First-principles data

According to HISS, silicon dangling bond backed by one germanium, one oxygen and one silicon atom near the interface of HfO2/SiO2 on Si0.75Ge0.25(001) strained to the silicon lattice (0.6 Å into the Si0.75Ge0.25 from interface 1, the upper (001) face of Si0.75Ge0.25 against SiO2, total charge 0, reaction: Si-H + H2S → Si-SH + H2) (remark: one path at one site in one model; an end point may not be fully relaxed; the products have a lower arrangement; not checked against measurements) has an E_final − [E(isolated neutral passivated site) + E(H2S, gas)] of 0.38 eV.